First-principles data

Q: What does DFT-HSE06 give for orthorhombic Ba1 Ca1 Te3 Zn1 [Cmcm]?
A: The calculated band gap is 2.11 eV.

Task: estimate the PET-MAD-S 1.6 (machine-learned potential) result for hexagonal B6 Hf2 Mg1 [P6/mmm].
Answer: shear modulus (Hill average) 155.5 GPa, Young's modulus (Hill average) 356.9 GPa, elastic constant C11 396.4 GPa, elastic constant C12 80.23 GPa, elastic constant C13 61.01 GPa and elastic constant C33 331.5 GPa

Task: estimate the SCAN result for B2 PdCu [Pm-3m] (at 8 GPa).
Answer: density of states within about 0.2 eV of the Fermi level 0.856 states/eV per atom and mean Fermi velocity 3.431 10⁵ m/s

Task: estimate the CHGNet 0.3.0+D3(BJ) (machine-learned potential) result for tetragonal Cu1 Ga1 I4 [I4̄] (at 2 GPa) (remark: without LO-TO splitting).
Answer: top optical phonon 176 cm-1

Task: estimate the PBEsol on HSE06 bands with spin–orbit coupling result for trigonal Ga2 In1 P3 [P3m1] (-1.6% biaxial strain in the (0001) plane).
Answer: hole mobility at 300 K (mean over directions) 216.3 cm²/(V s), hole mobility at 300 K (in the strained plane, on average) 291.7 cm²/(V s) and hole mobility at 300 K (normal to the strained plane) 65.56 cm²/(V s)

Q: What does DFT-r2SCAN give for Ti3Mo2Si2C7 [R3m] (-2.25% biaxial strain in the (0001) plane) (remark: without LO-TO splitting)?
A: The top optical phonon is 825 cm-1.

Q: What does DFT-PBEsol give for chalcopyrite MgSiN₂ [I4̄2d] (+4.5% uniaxial strain along [110])?
A: The volume is 10.7 Å³/atom.

Q: What does DFT-r2SCAN give for cubic Co4 Nb1 Ni1 [F4̄3m] (on the lattice of NbRhCo4) (remark: doubtful; without LO-TO splitting)?
A: The top optical phonon is 365 cm-1.

Q: What does r2SCAN+D4 give for trigonal Cl1 Cs3 I2 [P3̄m1]?
A: The mean electron mass is 0.37 m_e.

Q: What does DFT-PBEsol give for tetragonal Ca1 Ga1 Hf1 [P4/nmm]?
A: The density is 6.566 g/cm³, the mean distance to the nearest neighbour is 2.893 Å, the lattice constant a is 4.444 Å, the lattice constant c is 7.385 Å and the mean distance from the Hf site to its 4 nearest neighbours is 2.778 Å.

Task: estimate the DFT (LDA) result for trigonal Ga1 In1 S1 Se1 [P3m1] (+0.75% biaxial strain in the (0001) plane).
Answer: calculated smallest direct gap 0.287 eV

Q: What does PET-OMat-S (machine-learned potential) give for tetragonal C1 Co1 Y2 Zn1 [P4/mmm]?
A: The bulk modulus is 102 GPa.

Task: estimate the DFT (LDA) result for trigonal Ge2 Hf1 La1 Ni2 [P3̄m1].
Answer: density of states within about 0.2 eV of the Fermi level 0.562 states/eV per atom

Task: estimate the optPBE-vdW result for rhombohedral Bi2 Ge3 Se2 Te4 [R3m].
Answer: energy of formation -0.15 eV/atom

Task: estimate the OFR2 result for rhombohedral Hf2 W3 [R3̄m].
Answer: density of states within about 0.2 eV of the Fermi level 0.906 states/eV per atom

Q: What does PET-OMAD-S (machine-learned potential) give for tetragonal Al1 Ru3 Ti4 [P4/mmm]?
A: The lowest optical phonon at the zone centre (negative if imaginary) is 89.27 cm⁻¹.